Computed values

Compound, Case, Functional, Remark, Bader charge on Hf in the ground state [e], "Q_Bader of Hf (final state, incl. core-hole charge) [e]"
F-terminated amorphous HfO2 (6.7 F nm⁻²), "surface Hf atom (bonded to 5 O and F, and to Cl of the adsorbate; 3.4 Å below the adsorbate-free surface's top heavy atom) beside intact adsorbed SiCl4, adsorption density 0.84 nm⁻²", r2SCAN on r2SCAN+rVV10 geometries, "one small patch, and a learned potential made the glass; the surface is metastable, as it has a lower form; at best metastable, as a reacted form is lower", 2.63, 2.77